{"formula": "a-GaZnO (Ga:Zn = 1:1)", "case": "O atom (bonded to 2 Ga and 2 Zn at 1.83 to 2.35 Å), defect-free, quenched sample 8", "xc": "LAK on r2SCAN geometries", "remark": "such values missed their lab check; a learned potential made the glass", "quadrupole coupling C_Q of ¹⁷O [MHz]": -2.61}
{"formula": "a-GaZnO (Ga:Zn = 1:2)", "case": "O atom (bonded to 1 Ga and 2 Zn at 1.83 to 1.94 Å), defect-free, quenched sample 3", "xc": "r2SCAN with semicore states", "remark": "such values missed their lab check; a learned potential made the glass", "quadrupole coupling C_Q of ¹⁷O [MHz]": 4.30}
{"formula": "a-InZnO (In:Zn = 1:3)", "case": "O atom (bonded to 1 In and 3 Zn; 2.87 Å from the defect) at an O vacancy with one H 3.4 Å away (charge -1; as H on metal; the missing O was bonded to 3 In and 1 Zn; the metals nearest to the vacant site are In at 1.7 Å, Zn at 2.0 Å, Zn at 2.2 Å, Zn at 2.7 Å and Zn at 3.0 Å)", "xc": "LAK on r2SCAN geometries", "remark": "such values missed their lab check; a learned potential made the glass; it may ionize in a larger cell; metals trap two of the electrons, and in HSE06 such forms are almost never as stable as charge +1", "quadrupole coupling C_Q of ¹⁷O [MHz]": 0.82}
{"formula": "amorphous In-Zn oxide (In:Zn = 5:1)", "case": "O atom (bonded to 3 In and 1 Zn; 3.69 Å from the defect) at interstitial H (charge -1; as H on metal; nearest metals In at 1.8 Å, In at 1.9 Å, In at 3.0 Å, In at 3.5 Å and Zn at 3.6 Å)", "xc": "r²SCAN", "remark": "such values missed their lab check; a learned potential made the glass; usually not the lowest form at this charge", "quadrupole coupling C_Q of ¹⁷O [MHz]": -1.97, "field-gradient asymmetry η": 0.37}
{"formula": "amorphous multicomponent oxide with In, Ga and Zn cations in a mole ratio of 2:3:1", "case": "O atom (bonded to 3 In and 1 Ga; 3.87 Å from the defect) at interstitial H (charge +1; as a hydroxyl; nearest metals Ga at 2.5 Å, In at 2.6 Å, In at 2.6 Å, In at 2.8 Å and Zn at 3.2 Å)", "xc": "LAK on r2SCAN geometries", "remark": "such values missed their lab check; a learned potential made the glass; includes a lasting rearrangement of the glass", "quadrupole coupling C_Q of ¹⁷O [MHz]": -0.86}
{"formula": "amorphous multicomponent oxide with In, Ga and Zn cations in a mole ratio of 2:1:2", "case": "O atom (bonded to 2 In, 1 Ga and 1 Zn; to 2 In and 1 Ga without the defect; 3.61 Å from the defect) at an O vacancy holding one H (charge -1; as H on metal; the missing O was bonded to 3 In and 1 Zn; nearest metals In at 1.8 Å, In at 2.2 Å, Zn at 2.2 Å, In at 2.3 Å and Zn at 3.7 Å)", "xc": "r²SCAN", "remark": "such values missed their lab check; a learned potential made the glass; it may ionize in a larger cell; metals trap two of the electrons, and in HSE06 such forms are almost never as stable as charge +1", "quadrupole coupling C_Q of ¹⁷O [MHz]": 2.79, "field-gradient asymmetry η": 0.20}
{"formula": "amorphous multicomponent oxide with In, Ga and Zn cations in a mole ratio of 2:1:3", "case": "O atom (bonded to 1 Ga and 2 Zn; 2.93 Å from the defect) at an O vacancy with one H 2.2 Å away (charge -1; as H on metal; the missing O was bonded to 1 Ga and 2 Zn; the metals nearest to the vacant site are In at 1.6 Å, In at 1.8 Å, Ga at 2.5 Å, Zn at 2.6 Å and Zn at 3.2 Å)", "xc": "HSE06 on r2SCAN geometries", "remark": "such values missed their lab check; a learned potential made the glass; the structure isn't a minimum in HSE06; metals trap two of the electrons, and in HSE06 such forms are almost never as stable as charge +1; includes a lasting rearrangement of the glass", "quadrupole coupling C_Q of ¹⁷O [MHz]": 4.17}
{"formula": "amorphous In-Ga oxide (In:Ga = 1:1)", "case": "O atom (bonded to 3 In and 1 Ga; 3.57 Å from the defect) at an O vacancy (charge 0; the missing O was bonded to 3 In and 1 Ga; nearest metals Ga at 1.6 Å, In at 2.1 Å, In at 2.6 Å, In at 2.6 Å and Ga at 3.6 Å)", "xc": "HSE06 on r2SCAN geometries", "remark": "such values missed their lab check; a learned potential made the glass", "quadrupole coupling C_Q of ¹⁷O [MHz]": -2.23}
{"formula": "amorphous multicomponent oxide with In, Ga and Zn cations in a mole ratio of 5:1:3", "case": "O atom (bonded to 3 In and 1 Zn; 2.79 Å from the defect) at an O vacancy (charge +2; the missing O was bonded to 2 In and 2 Zn; nearest metals In at 2.1 Å, Zn at 2.4 Å, In at 2.5 Å, Zn at 2.7 Å and Zn at 2.9 Å)", "xc": "LAK on r2SCAN geometries", "remark": "such values missed their lab check; a learned potential made the glass; includes a lasting rearrangement of the glass; the sign means little, as η is near 1", "quadrupole coupling C_Q of ¹⁷O [MHz]": 2.22}
{"formula": "amorphous multicomponent oxide with In, Ga and Zn cations in a mole ratio of 1:3:2", "case": "O atom (bonded to 1 In and 2 Zn at 1.92 to 2.05 Å), defect-free, quenched sample 6", "xc": "r2SCAN with semicore states", "remark": "such values missed their lab check; a learned potential made the glass", "quadrupole coupling C_Q of ¹⁷O [MHz]": 4.73}
{"formula": "amorphous multicomponent oxide with In, Ga and Zn cations in a mole ratio of 3:1:1", "case": "O atom (bonded to 2 In, 1 Ga and 1 Zn at 1.99 to 2.35 Å), defect-free, quenched sample 7", "xc": "LAK on r2SCAN geometries", "remark": "such values missed their lab check; a learned potential made the glass", "quadrupole coupling C_Q of ¹⁷O [MHz]": 3.02}
{"formula": "amorphous multicomponent oxide with In, Ga and Zn cations in a mole ratio of 2:1:1", "case": "O atom (bonded to 1 In and 2 Ga; 3.80 Å from the defect) at an O vacancy with one H 3.7 Å away (charge -1; as H on metal; the missing O was bonded to 1 In, 1 Ga and 1 Zn; the metals nearest to the vacant site are In at 2.2 Å, In at 2.6 Å, Ga at 3.3 Å, Zn at 3.6 Å and Ga at 3.8 Å)", "xc": "LAK on r2SCAN geometries", "remark": "such values missed their lab check; a learned potential made the glass; it may ionize in a larger cell; metals trap two of the electrons, and in HSE06 such forms are almost never as stable as charge +1; includes a lasting rearrangement of the glass", "quadrupole coupling C_Q of ¹⁷O [MHz]": 5.46}
{"formula": "amorphous multicomponent oxide with In, Ga and Zn cations in a mole ratio of 3:2:1", "case": "O atom (bonded to 3 In and 1 Zn; 3.34 Å from the defect) at interstitial H (charge -1; as a hydroxyl; nearest metals Zn at 2.4 Å, Ga at 2.4 Å, Ga at 2.5 Å, Ga at 2.7 Å and In at 2.9 Å)", "xc": "LAK on r2SCAN geometries", "remark": "such values missed their lab check; a learned potential made the glass; metals trap two of the electrons, and in HSE06 such forms are almost never as stable as charge +1; includes a lasting rearrangement of the glass", "quadrupole coupling C_Q of ¹⁷O [MHz]": 1.79}
{"formula": "a-InGaO (In:Ga = 1:5)", "case": "O atom (bonded to 1 In and 2 Ga; 3.66 Å from the defect) at an O vacancy holding two H (charge +2; as one H on metal and a hydroxyl; the missing O was bonded to 1 In and 2 Ga; nearest metals Ga at 1.8 Å, Ga at 1.9 Å, In at 2.3 Å, Ga at 3.1 Å and Ga at 3.3 Å)", "xc": "r²SCAN", "remark": "such values missed their lab check; a learned potential made the glass", "quadrupole coupling C_Q of ¹⁷O [MHz]": 5.60, "field-gradient asymmetry η": 0.30}
{"formula": "non-crystalline Ga2O3", "case": "O atom (bonded to 4 Ga; to 3 Ga without the defect; 2.76 Å from the defect) at an O vacancy holding one H (charge -1; as H on metal; the missing O was bonded to 3 Ga; nearest metals Ga at 1.6 Å, Ga at 1.9 Å, Ga at 2.1 Å, Ga at 3.2 Å and Ga at 3.4 Å)", "xc": "r²SCAN", "remark": "such values missed their lab check; a learned potential made the glass; metals trap two of the electrons", "quadrupole coupling C_Q of ¹⁷O [MHz]": 4.01, "field-gradient asymmetry η": 0.40}
{"formula": "a-InZnO (In:Zn = 1:1)", "case": "O atom (bonded to 2 In and 2 Zn; 3.08 Å from the defect) at an O vacancy (charge 0; the missing O was bonded to 1 In and 3 Zn; nearest metals In at 1.9 Å, Zn at 2.0 Å, Zn at 2.3 Å, Zn at 2.4 Å and In at 2.9 Å)", "xc": "LAK on r2SCAN geometries", "remark": "such values missed their lab check; a learned potential made the glass; it may ionize in a larger cell", "quadrupole coupling C_Q of ¹⁷O [MHz]": 2.81}
{"formula": "a-GaZnO (Ga:Zn = 1:5)", "case": "O atom (bonded to 2 Ga and 2 Zn; 2.78 Å from the defect) at an O vacancy holding two H (charge +2; as one H on metal and a hydroxyl; the missing O was bonded to 4 Zn; nearest metals Zn at 1.9 Å, Zn at 2.0 Å, Zn at 2.4 Å, Zn at 2.7 Å and Zn at 3.5 Å)", "xc": "LAK on r2SCAN geometries", "remark": "such values missed their lab check; a learned potential made the glass", "quadrupole coupling C_Q of ¹⁷O [MHz]": -2.60}
{"formula": "amorphous multicomponent oxide with In, Ga and Zn cations in a mole ratio of 1:3:6", "case": "O atom (bonded to 1 Ga and 2 Zn; 3.65 Å from the defect) at an O vacancy holding one H (charge -1; as H on metal; the missing O was bonded to 1 Ga and 3 Zn; nearest metals Zn at 1.5 Å, Ga at 1.7 Å, Zn at 2.0 Å, Zn at 2.3 Å and Ga at 3.5 Å)", "xc": "r²SCAN", "remark": "such values missed their lab check; a learned potential made the glass; metals trap two of the electrons, and in HSE06 such forms are almost never as stable as charge +1", "quadrupole coupling C_Q of ¹⁷O [MHz]": 4.26, "field-gradient asymmetry η": 0.81}
{"formula": "amorphous In-Ga-Zn oxide (In:Ga:Zn = 1:4:1)", "case": "O atom (bonded to 3 Ga at 1.84 to 1.90 Å), defect-free, quenched sample 8", "xc": "LAK on r2SCAN geometries", "remark": "such values missed their lab check; a learned potential made the glass", "quadrupole coupling C_Q of ¹⁷O [MHz]": 5.96}
{"formula": "amorphous InGaZnO4 (cooled at 3 K/ps)", "case": "O atom (bonded to 2 In and 1 Ga; 3.02 Å from the defect) at an O vacancy (charge 0; the missing O was bonded to 2 In and 2 Zn; nearest metals In at 1.9 Å, In at 1.9 Å, Zn at 2.2 Å, Zn at 2.3 Å and Ga at 3.4 Å)", "xc": "LAK on r2SCAN geometries", "remark": "such values missed their lab check; a learned potential made the glass", "quadrupole coupling C_Q of ¹⁷O [MHz]": 4.66}
{"formula": "amorphous multicomponent oxide with In, Ga and Zn cations in a mole ratio of 3:1:2", "case": "O atom (bonded to 3 In and 1 Zn; 3.57 Å from the defect) at an O vacancy (charge +2; the missing O was bonded to 4 In; nearest metals In at 2.3 Å, In at 2.4 Å, In at 2.5 Å, In at 2.6 Å and Ga at 3.5 Å)", "xc": "r²SCAN", "remark": "such values missed their lab check; a learned potential made the glass", "quadrupole coupling C_Q of ¹⁷O [MHz]": -1.78, "field-gradient asymmetry η": 0.69}
{"formula": "amorphous multicomponent oxide with In, Ga and Zn cations in a mole ratio of 1:2:1", "case": "O atom (bonded to 1 In and 2 Ga; 3.30 Å from the defect) at an O vacancy with one H 3.5 Å away (charge -1; as H on metal; the missing O was bonded to 1 In and 2 Ga; the metals nearest to the vacant site are In at 1.5 Å, Ga at 1.7 Å, In at 2.6 Å, Ga at 2.9 Å and Ga at 3.2 Å)", "xc": "LAK on r2SCAN geometries", "remark": "such values missed their lab check; a learned potential made the glass; metals trap two of the electrons, and in HSE06 such forms are almost never as stable as charge +1", "quadrupole coupling C_Q of ¹⁷O [MHz]": 5.25}
{"formula": "a-InGaO (In:Ga = 1:2)", "case": "O atom (bonded to 2 In and 1 Ga; 2.91 Å from the defect) at an O vacancy (charge 0; the missing O was bonded to 2 In and 1 Ga; nearest metals Ga at 1.5 Å, In at 1.8 Å, In at 2.3 Å, Ga at 3.4 Å and Ga at 3.4 Å)", "xc": "HSE06 on r2SCAN geometries", "remark": "such values missed their lab check; a learned potential made the glass", "quadrupole coupling C_Q of ¹⁷O [MHz]": 6.04}
{"formula": "amorphous multicomponent oxide with In, Ga and Zn cations in a mole ratio of 4:2:3", "case": "O atom (bonded to 1 In, 1 Ga and 1 Zn; to 2 In, 1 Ga and 1 Zn without the defect; 2.59 Å from the defect) at an O vacancy (charge +2; the missing O was bonded to 4 In; nearest metals In at 2.3 Å, In at 2.5 Å, In at 2.6 Å, Zn at 3.2 Å and In at 3.4 Å)", "xc": "r²SCAN", "remark": "such values missed their lab check; a learned potential made the glass; the sign means little, as η is near 1", "quadrupole coupling C_Q of ¹⁷O [MHz]": 4.13, "field-gradient asymmetry η": 0.94}
{"formula": "a-GaZnO (Ga:Zn = 5:1)", "case": "O atom (bonded to 2 Ga and 1 Zn; 3.74 Å from the defect) at an O vacancy holding one H (charge -1; as H on metal; the missing O was bonded to 3 Ga; nearest metals Ga at 1.9 Å, Ga at 2.0 Å, Ga at 2.5 Å, Ga at 2.9 Å and Zn at 3.0 Å)", "xc": "LAK on r2SCAN geometries", "remark": "such values missed their lab check; a learned potential made the glass; metals trap two of the electrons; includes a lasting rearrangement of the glass", "quadrupole coupling C_Q of ¹⁷O [MHz]": 4.29}
{"formula": "a-InGaO (In:Ga = 2:1)", "case": "O atom (bonded to 3 In and 1 Ga at 1.90 to 2.31 Å), defect-free, quenched sample 5", "xc": "LAK on r2SCAN geometries", "remark": "such values missed their lab check; a learned potential made the glass", "quadrupole coupling C_Q of ¹⁷O [MHz]": -2.30}
{"formula": "a-InZnO (In:Zn = 2:1)", "case": "O atom (bonded to 3 In; 2.69 Å from the defect) at an O vacancy holding two H (charge +2; as one H on metal and a hydroxyl; the missing O was bonded to 4 In; nearest metals In at 1.9 Å, In at 2.4 Å, In at 2.5 Å, In at 2.9 Å and Zn at 3.5 Å)", "xc": "HSE06 on r2SCAN geometries", "remark": "such values missed their lab check; a learned potential made the glass", "quadrupole coupling C_Q of ¹⁷O [MHz]": 4.60}
{"formula": "a-InGaO (In:Ga = 3:1)", "case": "O atom (bonded to 4 In; 3.73 Å from the defect) at interstitial H (charge -1; as a hydroxyl; nearest metals Ga at 2.3 Å, In at 2.7 Å, In at 2.8 Å, In at 2.9 Å and In at 3.1 Å)", "xc": "HSE06 on r2SCAN geometries", "remark": "such values missed their lab check; a learned potential made the glass; metals trap two of the electrons, and in HSE06 such forms are almost never as stable as charge +1; includes a lasting rearrangement of the glass", "quadrupole coupling C_Q of ¹⁷O [MHz]": 1.52}
{"formula": "amorphous multicomponent oxide with In, Ga and Zn cations in a mole ratio of 10:1:1", "case": "O atom (bonded to 4 In; 3.83 Å from the defect) at an O vacancy holding two H (charge +2; as one H on metal and a hydroxyl; the missing O was bonded to 2 In and 1 Ga; nearest metals Ga at 1.8 Å, In at 2.0 Å, In at 2.3 Å, In at 3.2 Å and In at 3.5 Å)", "xc": "r²SCAN", "remark": "such values missed their lab check; a learned potential made the glass", "quadrupole coupling C_Q of ¹⁷O [MHz]": 3.15, "field-gradient asymmetry η": 0.64}
{"formula": "non-crystalline In2O3", "case": "O atom (bonded to 3 In; 3.63 Å from the defect) at interstitial H (charge +1; as a hydroxyl; nearest metals In at 2.6 Å, In at 2.7 Å, In at 2.8 Å, In at 2.9 Å and In at 2.9 Å)", "xc": "HSE06 on r2SCAN geometries", "remark": "such values missed their lab check; a learned potential made the glass", "quadrupole coupling C_Q of ¹⁷O [MHz]": 6.14}